| Compound | System | Theory | Remark | Intrinsic coercive field from the maximum slope of the switching path, forward [MV/cm] | Intrinsic switching field from the maximum slope of the energy path, backward [MV/cm] |
|---|---|---|---|---|---|
| polar orthorhombic (Pca21) Hf0.5Zr0.5O2 with In on 12.5% of the cation sites and Ta on 12.5% of the cation sites | stress-free, one quasi-random Hf12Zr12In4Ta4O64 cell, uniform polarization reversal with oxygen crossing the cation planes, through Pbcm | DFT-LDA | the same calculation in r2SCAN+rVV10 missed its lab check; real films switch at far lower fields | 17.7 | 15.9 |
| Ce-doped polar orthorhombic HfO2 (Pca2₁) with Ce on 25% of cation sites | stress-free, one quasi-random Hf24Ce8O64 cell, uniform polarization reversal with oxygen crossing the cation planes, through Pbcm | DFT-LDA | the same calculation in r2SCAN+rVV10 missed its lab check; real films switch at far lower fields | 15.4 | 15.3 |
| polar orthorhombic (Pca21) ZrO2 with Y on 6.25% of the cation sites and Ta on 6.25% of the cation sites | (001) film at 0% biaxial strain, one quasi-random Zr28Y2Ta2O64 cell, uniform polarization reversal with the polar and spacer layers swapping roles | DFT (r2SCAN) | the same calculation in r2SCAN+rVV10 missed its lab check; real films switch at far lower fields | 8.7 | 8.8 |
| Ce-doped polar orthorhombic HfO2 (Pca2₁) with Ce on 6.25% of cation sites | stress-free, one quasi-random Hf30Ce2O64 cell, uniform polarization reversal through the tetragonal structure | DFT (r2SCAN) | the same calculation in r2SCAN+rVV10 missed its lab check; real films switch at far lower fields | 16.8 | 16.5 |
| polar orthorhombic (Pca21) ZrO2 with La on 12.5% of the cation sites and F on 6.25% of the anion sites | stress-free, one quasi-random Zr28La4O60F4 cell, uniform polarization reversal through the tetragonal structure | DFT (PBEsol) | the same calculation in r2SCAN+rVV10 missed its lab check; real films switch at far lower fields | 7.9 | 3.6 |
| w-GaN:Sc with Sc at 37.5% of cation sites | stress-free, one quasi-random Ga30Sc18N48 cell, uniform polarization reversal through the layered hexagonal structure | DFT (PBEsol) | the same calculation in r2SCAN+rVV10 missed its lab check; real films switch at far lower fields | 14.3 | 14.3 |
| aluminum-doped Hf0.5Zr0.5O2 in the polar Pca2_1 phase, Al on 6.25% of cation sites with compensating V_O on 1.56% of O sites | (001) film at -2% biaxial strain, one quasi-random Hf15Zr15Al2O63 cell, uniform polarization reversal through the tetragonal structure | r2SCAN+rVV10 | this method missed its lab check; real films switch at far lower fields | 10.1 | 6.3 |
| polar orthorhombic (Pca21) HfO2 with Al on 6.25% of the cation sites and compensating vacancies on 1.56% of the O sites | (111) film at -2% biaxial strain, one quasi-random Hf30Al2O63 cell, uniform polarization reversal through the tetragonal structure | DFT (r2SCAN) | the same calculation in r2SCAN+rVV10 missed its lab check; the polar phase is strongly distorted; the tetragonal structure is distorted; real films switch at far lower fields | 21.9 | 7.5 |
| Ge-doped polar orthorhombic Hf0.5Zr0.5O2 (Pca2₁) with Ge on 9.38% of cation sites | stress-free, one quasi-random Zr15Hf14Ge3O64 cell, uniform polarization reversal with oxygen crossing the cation planes, through Pbcm | DFT (r2SCAN) | the same calculation in r2SCAN+rVV10 missed its lab check; real films switch at far lower fields | 20.3 | 20.5 |
| charge-compensated wurtzite Ga0.75Sc0.25N with 2.08% of the cation sites and 2.08% of the N sites vacant | stress-free, one quasi-random Ga35Sc12N47 cell, uniform polarization reversal through the layered hexagonal structure | r2SCAN+rVV10 | this method missed its lab check; real films switch at far lower fields | 27.1 | 24.8 |
| La,Ge-codoped polar orthorhombic (Pca2_1) Hf0.5Zr0.5O2 with La on 12.5% and Ge on 6.25% of the cation sites and compensating vacancies on 3.12% of the O sites | stress-free, one quasi-random Hf13Zr13La4Ge2O62 cell, uniform polarization reversal with oxygen crossing the cation planes, through Pbcm | DFT (PBEsol) | the same calculation in r2SCAN+rVV10 missed its lab check; includes an atom's hop to another site; real films switch at far lower fields | 22.8 | 33.1 |
| polar orthorhombic (Pca21) Hf0.5Zr0.5O2 with Yb on 6.25% of the cation sites and compensating vacancies on 1.56% of the O sites | stress-free, one quasi-random Hf15Zr15Yb2O63 cell, uniform polarization reversal with oxygen crossing the cation planes, through Pbcm | r2SCAN+rVV10 | this method missed its lab check; real films switch at far lower fields | 17.8 | 15.9 |